Q: What does HSE06-D3(BJ)//r²SCAN+rVV10 give for the reaction Ge2H6 → GeH2(GeH3)* + H* on OH-terminated amorphous HfO2 (6.7 OH nm⁻²) (1.19 nm² supercell) (remark: r2SCAN+rVV10 missed its lab check on barriers; one patch of a glass that a learned potential made; other bonds change too)?
A: The activation barrier (from the adsorbed state) is 1.52 eV and the transition-state energy (relative to the separated reactants) is 0.70 eV.

Q: What does RPBE//r²SCAN+rVV10 give for the reaction Rh(acac)3 → Rh(acac)2* + acac* (Rh(acac)3 = tris(acetylacetonato)rhodium) on clean TiN(100) surface (1.78 nm² supercell) (remark: r2SCAN+rVV10 missed its lab check on barriers; a higher saddle may lie on the way; crowded by its periodic images; the adsorbed molecule has a nearly broken bond)?
A: The activation barrier (from the adsorbed state) is -0.03 eV.